First-principles data

[HSE06 ΔSCF on r2SCAN geometries] amorphous InGaZnO4 (cooled at 3 K/ps), Zn atom (neighbours O at 1.87, 1.89, 2.13 and 2.18 Å; nearest metal Zn at 2.85 Å; 2.38 Å from the defect) at an O vacancy (charge +2; the missing O was bonded to 1 In, 2 Ga and 1 Zn; nearest metals In at 2.2 Å, Zn at 2.4 Å, Ga at 2.5 Å, Ga at 2.8 Å and In at 3.1 Å) (remark: not checked against measurements; a learned potential made the glass; without the cell's charged background, about 0.2 eV higher per unit of positive charge): Zn 2p core-level shift (CLS) from the mean Zn binding energy in the pristine film = 0.56 eV